Formula & Case & Method & Remark & Size of its energy difference between the two domains [eV] \\
\hline
interstitial O at the 180° domain wall on (010) in polar orthorhombic (Pca21) Hf0.5Zr0.5O2 & X_2^- mode changes sign across the DW, polar layers unshifted (locally Pbca), [001] layered cation ordering, q = -2, site (0, 0, 0.5) in the nonpolar reference cell, 1 defect/53 Å² of DW & r2SCAN+rVV10 & not checked against measurements; the defect partly reverses its neighbours; the defect changes its form as the wall passes; uncorrected for its images' field, which can attract the wall & 0.000 \\
La-for-Hf substitution at the (100)-plane 180° ferroelectric domain wall in o-phase (Pca2_1) HfO₂ & tetragonal mode in phase across the wall, in-register polar layers, -1 charge state, defect position (0.5, 0, 0.5) in nonpolar parent cell units, one defect every 51 Å² of wall & PBEsol on r2SCAN+rVV10 geometries & not checked against measurements; uncorrected for its images' field, which can attract the wall & 0.001 \\
Y substituting for Hf paired with an O vacancy at the 180° domain wall on (100) in polar orthorhombic (Pca2₁) Hf₀.₅Zr₀.₅O₂ & tetragonal distortion pattern reversed, polar layers aligned, cation layers alternating along c, charge state +1, defect pair at (0, 0, 0) and (0.25, -0.25, -0.25) in the nonpolar parent cell, 3-fold coordinated O site, wall area 51 Å² per pair & r2SCAN on r2SCAN+rVV10 geometries & not checked against measurements; the defect changes its form as the wall passes; uncorrected for its images' field, which can attract the wall & 0.136 \\
Al-for-Hf substitution at the (100)-plane 180° ferroelectric domain wall in o-phase (Pca2_1) HfO₂ & with the tetragonal pattern reversed and the polar layers in register, charge -1, defect at (0, 0, 0) of the non-polar parent's cell, one defect per 51 Å² of wall & PBEsol on r2SCAN+rVV10 geometries & not checked against measurements; uncorrected for its images' field, which can attract the wall & 0.005 \\